Calculated properties

[LDA] VCrIr6 [P4/mmm]: computed band gap = 0.00 eV
[r2SCAN+D3(BJ)] IBr₃ [P1̄, no. 2]: computed band gap = 1.25 eV
[HSE] TiNiCu₄Al₂ [Pmmm, no. 47], biaxially strained by +1% in the (010) plane: computed band gap = 0.00 eV
[HSE06+D3] PS2 [C2/m]: computed band gap = 1.35 eV
[optB88-vdW] CoPt3Al2 [P4mm]: computed band gap = 0.00 eV
[LDA] Sc₅NbRu₈In₂ [P2/m, no. 10]: computed band gap = 0.00 eV
[GGA-PBEsol] C₄H₇BrINO₂ [Cc, no. 9]: computed band gap = 2.41 eV
[rVV10] B2 CaCd [Pm3̄m, no. 221]: computed band gap = 0.00 eV
[PBEsol+U] Cd₂CuC₁₀N₄O₈H₁₄Cl₄ [P1̄, no. 2]: computed band gap = 2.42 eV
[r²SCAN] orthorhombic tridymite (SiO2) [C2221]: computed band gap = 6.33 eV [lab value: SiO2 (phase not stated): band gap 9.0 eV (indirect)]
[HSE06+D3(BJ)] C₁₃H₁₂N₂O₂ [P1̄, no. 2], 3 GPa: computed band gap = 3.43 eV
[TASK] C₁₀H₁₄O₄Pt [P1̄, no. 2]: computed band gap = 2.94 eV